Calculated properties

base-centered orthorhombic (BCO) nitinol, axes a < c < b by r²SCAN + Boltzmann transport with electron-phonon scattering (remark: this method missed its lab check) → electrical resistivity due to phonon scattering at 295 K, current along a 20.7 uOhm cm, electron-phonon resistivity at 295 K along [010] 35.8 uOhm cm, ρ_ph along the c axis at 295 K 25.9 uOhm cm, phonon-limited resistivity 3/Tr(σ) at 295 K 26.1 uOhm cm, carrier mean free path of the electrons at 295 K, as the ρλ product over the electron-phonon resistivity 7.85 nm
B2 YCd (Pm-3m, No. 221) by r²SCAN + Boltzmann transport with electron-phonon scattering (remark: this method missed its lab check) → electron-phonon resistivity ρ_e-ph at T = 295 K 28.1 uOhm cm, carrier mean free path of the electrons at 295 K, as the ρλ product over the electron-phonon resistivity 4.58 nm
fcc Ir (Fm-3m) by r²SCAN + Boltzmann transport with electron-phonon scattering → electron-phonon resistivity ρ_e-ph at T = 295 K 4.66 uOhm cm, carrier mean free path of the electrons at 295 K, as the ρλ product over the electron-phonon resistivity 8.01 nm
LaNi2Si (R-3m, No. 166) by RPBE + Boltzmann transport (remark: the same calculation in r2SCAN missed its lab check) → electrical resistivity due to phonon scattering at 295 K, current along a 14.1 uOhm cm, ρ_ph along the c axis at 295 K 51.8 uOhm cm, direction-averaged phonon-limited resistivity at 295 K 18.6 uOhm cm